Calculated properties

According to HSE06 ΔSCF on r2SCAN+rVV10 geometries, a surface Al atom (bonded to 3 N, and to N of the adsorbate; 0.1 Å above the adsorbate-free surface's top heavy atom; Al-N 1.81 to 1.93 Å, Al-adsorbate N 1.93 Å) beside reacted Sn(NMe2)4 (split into C4H12N2Sn (on Al and N), C2H6N (on Al and N) and C2H6N (on Al)) on bare AlN(10-10) (coverage 0.59 per nm²) (remark: its lab check passed, but had no case like this; other products may be lower) has an Al 2p3/2 CLS relative to the substrate component of -0.26 eV.

According to PBEsol ΔSCF on r2SCAN+rVV10 geometries, a surface Al atom (bonded to 3 O and H; 0.3 Å above the adsorbate-free surface's top heavy atom) beside intact adsorbed BH3 on bare, unpassivated (0001) surface of the α polymorph of Al2O3 (adsorbate coverage of 0.73 per nm²) (remark: its lab check passed, but had no case like this) has an Al 2p3/2 CLS relative to the substrate component of 0.36 eV.